Calculated properties

Compound; Method; Remark; Log10 of the forward rate constant in s⁻¹ (200 °C); Log10 of the forward rate constant in s⁻¹ (300 °C); Log10 of the forward rate constant in s⁻¹ (400 °C); Log10 of the backward rate constant in s⁻¹ (300 °C, per site at unit coverages)
loss of the cyclo-CCHCHCHCHCH ligand from Mo(cyclo-CCHCHCHCHCH)(C₆H₆)* to the Mo(111) surface, leaving Mo(C₆H₆)*; harmonic transition-state theory on rev-vdW-DF2; this method missed its lab check on barriers; 11.1; 11.3; 11.5; 9.3